Compound & Symmetry & Functional & Result \\
\hline
Li$_{3}$AsO$_{4}$ & Pmn2$_{1}$ & DFT (r2SCAN) & m$_{e}$*[001] 0.59 m₀; electron effective mass along a 0.60 m₀; conduction-band effective mass along b 0.63 m₀ \\
MgMnSi4O10 & P4/ncc & r2SCAN+U & m$_{n}$* parallel to the (001) plane 0.69 m₀; m$_{e}$*[001] 0.60 m₀ \\
KYGe$_{2}$O$_{6}$ & C2/c & DFT (r2SCAN) & electron effective mass m$_{e}$* at 6° from the (001) normal 0.40 m₀; effective electron mass at 6° to the a direction 0.51 m₀; conduction-band effective mass along b 0.58 m₀ \\
calcium yttrium iron oxide (CaYFe$_{2}$O$_{6}$) & Pmn2$_{1}$ & r2SCAN+U & electron effective mass along a 0.55 m₀; conduction-band effective mass along b 1.2 m₀; m$_{e}$*[001] 1.4 m₀ \\
orthorhombic Pb$_{2}$MgWO$_{6}$ & - & DFT (r2SCAN) & conduction-band effective mass along b 1.4 m₀; m$_{e}$*[001] 2.1 m₀; electron effective mass along a 5.1 m₀ \\
RbHfSe3 (rubidium hafnium selenide) & C2/m & r2SCAN+rVV10 & conduction-band effective mass along b 1.0 m₀; electron effective mass m$_{e}$* at 20° from the (001) normal 1.6 m₀; effective electron mass m*$_{e}$ (∥ [10$\bar{1}$]) 23 m₀ \\
barium lead tin oxide (Ba$_{3}$PbSn$_{2}$O$_{9}$) & P$\bar{3}$m1 & DFT (r2SCAN) & m$_{n}$* parallel to the (001) plane 0.13 m₀; m$_{e}$*[001] 0.14 m₀ \\
calcium cadmium antimonide (Ca$_{2}$CdSb$_{2}$) & Pnma & r2SCAN+rVV10 & conduction-band effective mass along b 0.13 m₀; electron effective mass along a 1.1 m₀; m$_{e}$*[001] 1.2 m₀ \\
barium magnesium germanide (Ba$_{2}$Mg$_{12}$Ge$_{7}$) & P$\bar{3}$ & DFT (r2SCAN) & m$_{n}$* parallel to the (001) plane 0.68 m₀; m$_{e}$*[001] 0.40 m₀ \\
Fr$_{3}$NbTeS$_{3}$ & R3m & r2SCAN+rVV10 & m$_{n}$* parallel to the (001) plane 1.5 m₀; m$_{e}$*[001] 0.93 m₀ \\
potassium silver chloride (KAgCl$_{4}$) & C2/c & r2SCAN+rVV10 & effective electron mass at 12° to the a direction 4.5 m₀; conduction-band effective mass along b 14 m₀; electron effective mass m$_{e}$* at 12° from the (001) normal 16 m₀ \\
CdPdTeO$_{6}$ & P$\bar{3}$1c & DFT (r2SCAN) & m$_{n}$* parallel to the (001) plane 1.5 m₀; m$_{e}$*[001] 2.4 m₀ \\
RuI$_{3}$Cl & Cmcm & r2SCAN+rVV10 & m$_{e}$*[001] 0.71 m₀; conduction-band effective mass along b 0.82 m₀; electron effective mass along a 1.5 m₀ \\
Na4Dy3ErSe8 (sodium dysprosium erbium selenide) & R-3m & r2SCAN+rVV10 & m$_{n}$* parallel to the (001) plane 0.47 m₀; m$_{e}$*[001] 0.69 m₀ \\
bobjonesite (VO(SO$_{4}$)·3H$_{2}$O) & - & r2SCAN+U+rVV10 & electron effective mass at 2° from the c axis 28 m₀; conduction-band effective mass along b 37 m₀ \\
C$_{16}$H$_{14}$N$_{4}$NiO$_{6}$S$_{4}$ & P$\bar{1}$ & r2SCAN+rVV10 & conduction-band effective mass at 4° to the b direction 2.0 m₀; effective electron mass at 8° to the a direction 3.9 m₀; electron effective mass m$_{e}$* at 5° from the (001) normal 21 m₀ \\
C12H13NO4S & P-1 & r2SCAN+rVV10 & electron effective mass m$_{e}$* at 21° to [110] 3.7 m₀; electron effective mass m$_{e}$* at 3° to [111] 4.2 m₀; effective electron mass at 19° to the a direction 4.9 m₀ \\
Ca$_{2}$CmTaO$_{6}$ & Pc & DFT (r2SCAN) & conduction-band effective mass along b 2.0 m₀; effective mass of conduction electrons along a direction inclined 15° to the reciprocal lattice vector a* 2.3 m₀; electron effective mass at 15° from the c axis 4.7 m₀ \\
CH$_{5}$NaO$_{6}$P$_{2}$ & P2$_{1}$/c & r2SCAN+rVV10 & electron effective mass m$_{e}$* at 4° from the (001) normal 0.51 m₀; conduction-band effective mass along b 0.52 m₀; effective electron mass at 4° to the a direction 0.61 m₀ \\
rubidium neptunium iodide (RbNpI$_{4}$) & P$\bar{1}$ & r2SCAN+rVV10 & electron effective mass along a 5.9 m₀ \\
SrPb2Br6 & C2/m & r2SCAN+rVV10 & conduction-band effective mass along b 0.31 m₀; effective mass of conduction electrons along a direction inclined 3° to the reciprocal lattice vector a* 0.66 m₀; electron effective mass at 3° from the c axis 1.9 m₀ \\
BSe$_{2}$ & P2$_{1}$/c & r2SCAN+rVV10 & conduction-band effective mass along b 0.95 m₀; electron effective mass along a 4.5 m₀; m$_{e}$* (⊥ ab) 39 m₀ \\
Ba$_{3}$SeS$_{2}$ & Immm & r2SCAN+rVV10 & conduction-band effective mass along b 0.41 m₀; electron effective mass along a 0.45 m₀; m$_{e}$*[001] 0.45 m₀ \\
WMoTe$_{3}$Se & P$\bar{6}$m2 & r2SCAN+rVV10 & m$_{n}$* parallel to the (001) plane 0.45 m₀ \\